DFT results

HSE06, with r2SCAN's spin-orbit correction predicts that Te4Se in P3121 (wavelength: 1000, thickness: 600, diameter: 5, bias: 1.2, gap: HSE06, bands: hse06) has a calculated band gap in the photodiode of 0.62 eV. G0W0@r2SCAN, with r2SCAN's spin-orbit correction predicts that Ge31Si in I-43m, cubic (wavelength: 940, thickness: 600, diameter: 5, bias: 1.2, gap: G0W0, bands: hse06) has a calculated band gap in the photodiode of 0.63 eV. HSE06, with r2SCAN's spin-orbit correction predicts that HgGeSe3 in C222_1, orthorhombic (wavelength: 470, thickness: 500, diameter: 20, bias: 1.2, gap: HSE06, bands: semilocal) has a calculated band gap in the photodiode of 1.61 eV. HSE06, with r2SCAN's spin-orbit correction predicts that NaSbTeO6 in P321 (wavelength: 248, thickness: 2000, diameter: 80, bias: 5, gap: HSE06, bands: semilocal) has a calculated band gap in the photodiode of 3.33 eV. HSE06, without spin-orbit coupling gives SrNdGaGeO6 in P-1 (wavelength: 248, thickness: 2000, diameter: 50, bias: 3, gap: HSE06, bands: semilocal) (remark: 4f levels left out) a calculated band gap in the photodiode of 4.29 eV. HSE06, with r2SCAN's spin-orbit correction gives alpha-SnS in Pnma (wavelength: 580, thickness: 500, diameter: 5, bias: 0, gap: HSE06, bands: semilocal) a calculated band gap in the photodiode of 1.34 eV. HSE06, with r2SCAN's spin-orbit correction predicts that Cs3Rh2Cl9 in P6_3/mmc, hexagonal has a calculated band gap in the photodiode of 3.03 eV. HSE06, with r2SCAN's spin-orbit correction gives ZnGaAsS in Pmm2 (wavelength: 530, thickness: 600, diameter: 10, bias: 0.5, gap: HSE06, bands: semilocal) a calculated band gap in the photodiode of 1.68 eV. HSE06, with r2SCAN's spin-orbit correction gives Y2CS in P6_3/mmc, hexagonal (wavelength: 850, thickness: 600, diameter: 5, bias: 1.2, gap: HSE06, bands: hse06, electron mobility: 120) (remark: with an input set by hand) a calculated band gap in the photodiode of 0.66 eV. HSE06, with r2SCAN's spin-orbit correction predicts that Cd2GeSiAs4 in I-4 (wavelength: 850, thickness: 800, diameter: 10, bias: 2.8, gap: HSE06, bands: hse06) has a calculated band gap in the photodiode of 0.97 eV. HSE06, without spin-orbit coupling predicts that orthorhombic perovskite sodium magnesium hydride (wavelength: 193, thickness: 2000, diameter: 80, bias: 5, gap: HSE06, bands: semilocal) has a calculated band gap in the photodiode of 4.53 eV. HSE06, with r2SCAN's spin-orbit correction predicts that LaGaSnO5 in Pbam (wavelength: 193, thickness: 1200, diameter: 40, bias: 3, gap: HSE06, bands: semilocal) has a calculated band gap in the photodiode of 4.36 eV.